DFT results

At the HSE06 hybrid DFT level, ordered In0.2Ga0.8N [I-4, no. 82] shows an energy of formation of -0.40 eV per atom.
At the r2SCAN+rVV10 level, Bi4HfBa4 [P-43n, no. 218] shows a shear modulus of 15 GPa and a Young's modulus of 38 GPa.
At the r2SCAN+U level, TiZnLi2O4 [Pmn21, no. 31] shows a shear modulus of 39 GPa and a Young's modulus of 103 GPa.
According to r2SCAN meta-GGA, PtPdTe2 [P-3m1, no. 164] has a volume of 21.9 Å³ per atom.